Computed values

[HSE06 hybrid DFT] one added water molecule (whole or as two hydroxyls) in amorphous InGaZnO4 (cooled at 3 K/ps), at a site beside a void where it rests at charge 0 as two hydroxyls, with O bonded to In at 2.20 Å, In at 2.29 Å, In at 2.44 Å, and O bonded to Ga at 1.91 Å, Zn at 1.98 Å (remark: a learned potential made the glass; not checked against measurements, and a related check on crystals missed; one site in one model): energy change on splitting the molecule into two hydroxyl groups = -0.50 eV